First-principles data

DFT (PBEsol) run on CrFe2Ni9 in P4/mmm finished: compression modulus = 227 GPa
DFT (PBEsol) run on Ba1 Bi1 O6 Sb1 in P312, on the lattice of BaBiAsO6 finished: compression modulus = 117 GPa
SevenNet-0 (machine-learned potential) run on Ag1 Gd1 O1 Se1 in P4/nmm finished: compression modulus = 78 GPa
DFT (PBEsol) run on Ge3 O4 in Pbam finished: compression modulus = 73 GPa
BEEF-vdW run on KSnH in P21/m finished: compression modulus = 14 GPa
r2SCAN meta-GGA run on Cu2 Er1 Mg1 in Fm-3m (remark: not the ground state) finished: compression modulus = 75 GPa
MACE-MPA-0 (machine-learned potential) run on Au4 Mg3 Mn1 in I4/mmm finished: compression modulus = 85 GPa
DFT (PBEsol) run on iron disilicide (FeSi2) in Fm-3m finished: compression modulus = 189 GPa; vs experimental value: FeSi2 (Cmce): bulk modulus = 243.5 GPa
r2SCAN meta-GGA run on Mg3Hg3Se5Te in P3m1, on the lattice of Cd3Hg3Se5Te finished: compression modulus = 39 GPa
MACE-MPA-0+D3(BJ) (machine-learned potential) run on SiGeSb2Se6 in R-3, R-3 order with 100% unlike pairs finished: compression modulus = 20 GPa
PET-OMat-S (machine-learned potential) run on Co4 Ir1 Ni3 in P3m1 finished: compression modulus = 212 GPa
DFT (PBEsol) run on Hg3 Mg3 Se4 Te2 in P3m1 finished: compression modulus = 45 GPa
MACE-MPA-0 (machine-learned potential) run on Cd3 Mg1 Se3 Te1 in R3m finished: compression modulus = 38 GPa
BEEF-vdW run on In1 N1 Sc1 Ti2 in P4/mmm finished: compression modulus = 133 GPa
PET-OMat-S (machine-learned potential) run on Os4Pd5 in I4/mmm finished: compression modulus = 230 GPa
DFT (PBEsol) run on Hg1 Li2 Se4 Si1 in Aem2 finished: compression modulus = 34 GPa
r2SCAN meta-GGA run on Hf1 Ir1 in P4/mmm finished: compression modulus = 224 GPa
MACE-MPA-0 (machine-learned potential) run on Cd2 Mg2 S1 Se3 in P3m1 finished: compression modulus = 44 GPa
MACE-MPA-0 (machine-learned potential) run on Cs2 I6 In1 Lu1 in P4/mmm finished: compression modulus = 10 GPa
r2SCAN meta-GGA run on Hf1 Si4 V2 W1 in Pmm2 finished: compression modulus = 172 GPa
rev-vdW-DF2 run on mercury oxide (HgO) in P3221 finished: compression modulus = 37 GPa; vs experimental value: HgO (Pnma): bulk modulus = 44 GPa
DFT (PBEsol) run on Cu9AuSn2 in P4/mmm finished: compression modulus = 143 GPa
DFT (PBEsol) run on Mo1 Ni5 Si6 in P4mm finished: compression modulus = 195 GPa
r2SCAN meta-GGA run on Al1 Hf1 In1 Mg1 O6 in R3 finished: compression modulus = 190 GPa